Simulation summary

## bare copper(111) versus amorphous HfO2, OH coverage 6.7 nm⁻², initial uptake of HfCl4 after the inhibitor pyrrole (100 Pa; a layer with a one-molecule gap in each cell wherever it stays), precursor at 10 Pa
transition-state theory on r2SCAN+rVV10 (no better than guessing on published processes) results
remark: this method missed its lab check on sticking probabilities; first steps on ideal surfaces, not a film's selectivity; one patch of a glass that a learned potential made; this approach missed its lab check on selectivity; uptake on Cu(111) is rough; uptake on HfO2 is rough
log10 of the uptake rate ratio of Cu(111) to HfO2 at 150 °C: 0.0